DFT results

Compound & Symmetry & System & Functional & V/N [Å³/atom] \\
\hline
ZnMgO$_{2}$ & C2/m, No. 12 & - & SevenNet-l3i5 (machine-learned potential) & 12.9 \\
Sn$_{2}$Cu$_{2}$AuAg$_{3}$ & Pm, No. 6 & (010) biaxial strain, ε = -1.5% & PET-MAD-S 1.6 (machine-learned potential) & 17.3 \\
Al$_{2}$GaInSb$_{4}$ & P-4m2, No. 115 & ε_[110] = +1%, uniaxial & PBE & 31.7 \\
Al$_{4}$NiRu & R-3m, No. 166 & - & PBEsol & 15.7 \\